Calculated properties

With DFT (r2SCAN), we obtain for a copper-for-palladium substitution (12-fold site) in Pd5ZnSe (P4/mmm, #123) (1 in 20) a density of states within about 0.4 eV of the Fermi level of 0.325 states/eV per atom.
With DFT (LDA), we obtain for the Cd4AsSe2I (100) surface (I-42m, #121) (12.4 Å film) an ionization energy of 5.28 eV.
Calculations on Ba4Cd4P4BrCl3 (R3m, #160) with rev-vdW-DF2 yield a volume of 29.7 Å³ per atom.
Calculations on the Cr4AlGeC2 (11-20) surface (P-6m2, #187) (4.3 Å film) with DFT (r2SCAN) yield a mean distance to the nearest neighbour of 2.088 Å, a distance between the film's outermost nuclei of 2.956 Å and a shortest distance between two atoms of 1.918 Å.
Calculations on the Mn2Al (101) surface (I4/mmm, #139) (10.5 Å film) with hybrid DFT (HSE06) (remark: doubtful) yield a theoretical band gap of 0.00 eV.
With PET-OMat-S (machine-learned potential), we obtain for NiAgZn4 (C2/m, #12) a lowest optical phonon at the zone centre (negative if imaginary) of 10.18 cm⁻¹.
Calculations on the (11-20) surface of InGa2AlP4 (P3m1) (9.8 Å film) with PBEsol+D3(BJ) (remark: doubtful: it includes the strain energy of another functional's geometry) yield a surface energy of 0.99 J/m².
With MACE-MPA-0 (machine-learned potential), we obtain for BaOsCoO6 (P312, #149) a bulk modulus of 87 GPa.
With r2SCAN+rVV10, we obtain for a neutral vacancy on the nickel sublattice (6-fold site) in CuCo3Ni2S8 (R3m, #160) (28-atom cell) a density of states within about 0.4 eV of the Fermi level of 0.541 states/eV per atom.
Calculations on a phosphorus-for-oxygen substitution (site 1 of 3) in YIrO5 (C2/c, #15) (1 in 20) with DFT (LDA) (remark: doubtful: it includes the strain energy of another functional's geometry) yield a substitution energy of 1.90 eV.
Calculations on CdHg5Se6 (P31m, #157) with hybrid DFT (HSE06) yield a volume of 29.4 Å³ per atom.
Calculations on a phosphorus-for-selenium substitution (site 1 of 2) in YCu2BiO2Se2 (P4mm, #99) (1 in 8) with r2SCAN+D3(BJ) (remark: doubtful) yield a net spin moment of the cell of 0.333 μB and a largest spin moment on one atom of 0.062 μB.